ReRu2Sb (I4/mmm) | HSE | calculated band gap 0.00 eV
GeS$_2$ (I$\bar{4}$2d), +2% biaxial strain in the (100) plane | HSE | calculated band gap 3.80 eV; vs expt.: unstrained GeS2 (amorphous): optical gap = 3.15 eV
CsAs4N3O6 (P6/mmm), +5.4% shear strain between [1-100] and [11-20] | mBJ | calculated band gap 3.96 eV
NbRu2Al (P4/mmm), -1% biaxial strain in the (100) plane | AM05 | calculated band gap 0.00 eV
ZnAl2SnN4 (I-42m) | DD-r2SCANH | calculated band gap 3.29 eV
Pb$_2$HgS$_2$Cl$_2$ (C2/m) | SG4 | calculated band gap 2.20 eV
Co$_6$NiSn$_2$Si$_2$ (P3m1), on the lattice of Co6NiGe2Si2 | HSE | calculated band gap 0.00 eV
Mg$_2$Au$_2$AsSb (P3m1) | HSE | calculated band gap 0.00 eV
CaMnF$_6$ (P312) | DD-RSH-CAM | calculated band gap 9.10 eV
RhCo$_3$Ni$_2$Ga$_6$ (I4/mmm), -3% biaxial strain in the (110) plane | r²SCAN | calculated band gap 0.00 eV
Ga$_2$AlP$_3$ (Cm), at 3 GPa | GGA-PBEsol | calculated band gap 1.38 eV
Ba$_2$ZnSeO$_6$ (R$\bar{3}$m), on the lattice of Ba2ZnTeO6 | HSE | calculated band gap 2.58 eV
In$_2$Ga$_4$Te$_5$Se (Cm) | HSE06+D3 | calculated band gap 1.56 eV
Co2PtPd (P4/mmm), -0.5% uniaxial strain along [001] | r²SCAN | calculated band gap 0.00 eV
CaLaNi$_4$Ge$_4$ (P4/mmm) | HSEsol | calculated band gap 0.00 eV
K2SiAsP (Ima2), -2.4% uniaxial strain along [001], other dimensions held | WC | calculated band gap 1.08 eV
Pt10AlGaAs2 (I4/mmm) | optB86b-vdW | calculated band gap 0.00 eV
Y$_2$Co$_2$CIn$_2$ (C2/m) | r²SCAN | calculated band gap 0.00 eV
Pb$_5$S$_2$Se$_2$Te (R3m) | mTASK | calculated band gap 1.50 eV
ZrBi2 (Pnma) | DFT-LDA | calculated band gap 0.00 eV
C$_4$H$_5$N$_3$O$_5$ (P$\bar{1}$) | DSH | calculated band gap 5.56 eV
C$_{10}$H$_6$Cl$_2$N$_2$O$_4$ (P$\bar{1}$), -2% biaxial strain in the (001) plane | HSE06+D3(BJ) (remark: doubtful: the cell isn't fully relaxed) | calculated band gap 2.38 eV
SrRuFeO$_6$ (P$\bar{3}$1c), -1.5% biaxial strain in the (0001) plane | M05 (remark: doubtful) | calculated band gap 2.48 eV
HgN$_3$ (P2$_1$/c), at 0.5 GPa | B1WC | calculated band gap 3.44 eV